DFT results

Task: estimate the DFT (LDA) result for RP-phase Ca$_{2}$HfO$_{4}$ (vanishing stress tensor) (remark: not checked against measurements).
Answer: energy relative to 1 perovskite CaHfO3 + 1 rock-salt CaO 291.9 meV per formula unit